Calculated properties

compound; case; method; result
beta-silicon nitride; Zn at an interstitial site, defect charge of +2; HSE06; nearest-neighbor Zn–N distance (3 N atoms) 2.19 angstrom
w-indium nitride; Zn substituting for In, defect charge of -1; r2SCAN; "nearest-neighbor Zn–N distance (4 N atoms) 2.08 angstrom; Zn–N stretching force constant for the 4 nearest N neighbors 3.2 eV/Å²"
w-aluminum nitride; Zn substituting for Al, defect charge of -1; PBEsol; "nearest-neighbor Zn–N distance (3 N atoms) 2.00 angstrom; Zn–N stretching force constant for the 3 nearest N neighbors 5.6 eV/Å²; 4th shortest Zn–N interatomic distance 2.02 angstrom; spring constant along the line from zinc to the 4th closest nitrogen atom 4.8 eV/Å²"